Calculated properties

formula & space group & theory & energy of mixing from Sb2AsS2 and Sb2AsTe2 in the C2/m structure [meV/atom] \\
\hline
Sb2AsTeS & C2/m, monoclinic & r2SCAN+D3(BJ) & 0.824 \\